Q: What does r2SCAN+U give for In2NiBiO6 [R3]?
A: The calculated band gap with spin-orbit coupling is 0.00 eV.

Task: estimate the r²SCAN result for Al4AuPdY2 [Amm2].
Answer: calculated band gap with spin-orbit coupling 0.00 eV

Task: estimate the r²SCAN result for Ir2Zn6Ga [C2/m].
Answer: calculated band gap with spin-orbit coupling 0.00 eV

Q: What does HSE06 give for Sn5Zn2Hg3Cu10S20 [C2]?
A: The calculated band gap with spin-orbit coupling is 0.86 eV.

Task: estimate the HSE06 result for La2OsPtP2O2 [P-4m2].
Answer: calculated band gap with spin-orbit coupling 0.00 eV

Q: What does HSE06 give for Pb3SrCs4F12 [Im-3m]?
A: The calculated band gap with spin-orbit coupling is 3.68 eV.

Task: estimate the r²SCAN result for ZrHfCSb [P-6m2].
Answer: calculated band gap with spin-orbit coupling 0.00 eV

Task: estimate the HSE06 result for Ca4AuN2 [Cmcm].
Answer: calculated band gap with spin-orbit coupling 0.00 eV

Task: estimate the HSE06 result for PdTeS [C2/m].
Answer: calculated band gap with spin-orbit coupling 0.00 eV

Q: What does r²SCAN give for Y2Ag3Au [P4mm]?
A: The calculated band gap with spin-orbit coupling is 0.00 eV.

Q: What does r²SCAN give for GaPt3Sr4 [Pmm2]?
A: The calculated band gap with spin-orbit coupling is 0.00 eV.

Task: estimate the r²SCAN result for ZnPt4Nb5 [P4/mmm].
Answer: calculated band gap with spin-orbit coupling 0.00 eV

Task: estimate the r²SCAN result for BaAu5In2 [Immm].
Answer: calculated band gap with spin-orbit coupling 0.00 eV

Task: estimate the r²SCAN result for OsCuSrO5 [C2/c].
Answer: calculated band gap with spin-orbit coupling 0.00 eV

Q: What does r2SCAN+rVV10 give for BiY2Sb [I41/amd]?
A: The calculated band gap with spin-orbit coupling is 0.00 eV.

Q: What does HSE06 give for AlBiAsO6 [P-31c]?
A: The calculated band gap with spin-orbit coupling is 0.00 eV.

Task: estimate the r²SCAN result for InAuCuZr [F-43m].
Answer: calculated band gap with spin-orbit coupling 0.00 eV

Task: estimate the r2SCAN+U result for SnCu3F8 [C222].
Answer: calculated band gap with spin-orbit coupling 0.00 eV

Task: estimate the r2SCAN+rVV10 result for Y2ScZrSb2 [Immm].
Answer: calculated band gap with spin-orbit coupling 0.00 eV

Q: What does r2SCAN+rVV10 give for Pu2Cs3Br7 [Cmmm]?
A: The calculated band gap with spin-orbit coupling is 0.00 eV.

Q: What does r²SCAN give for Sr3Pt4Si2 [C2/m]?
A: The calculated band gap with spin-orbit coupling is 0.00 eV.

Task: estimate the HSE06 result for SnInAg2S4 [Pmn21].
Answer: calculated band gap with spin-orbit coupling 0.00 eV

Q: What does HSE06 give for Sb8S3 [R-3m]?
A: The calculated band gap with spin-orbit coupling is 0.00 eV.

Task: estimate the HSE06 result for Mg4IrBi [C2/c].
Answer: calculated band gap with spin-orbit coupling 0.00 eV

Task: estimate the HSE06 result for AuRhSb4 [P21/c].
Answer: calculated band gap with spin-orbit coupling 0.00 eV

Task: estimate the r²SCAN result for La4RuPt [C2/c].
Answer: calculated band gap with spin-orbit coupling 0.00 eV

Task: estimate the r²SCAN result for Hg3NaCs4F12 [Im-3m].
Answer: calculated band gap with spin-orbit coupling 0.00 eV

Q: What does r²SCAN give for Pt5Mg3 [Pbam]?
A: The calculated band gap with spin-orbit coupling is 0.00 eV.

Q: What does HSE06 give for SnZnCa [P63/mmc]?
A: The calculated band gap with spin-orbit coupling is 0.00 eV.

Task: estimate the r²SCAN result for Ga3AuCu4Y2 [P-4m2].
Answer: calculated band gap with spin-orbit coupling 0.00 eV

Q: What does r²SCAN give for AuPd5Mn2 [Pbam]?
A: The calculated band gap with spin-orbit coupling is 0.00 eV.

Task: estimate the r2SCAN+U result for CrPtCoO6 [C2/c].
Answer: calculated band gap with spin-orbit coupling 0.00 eV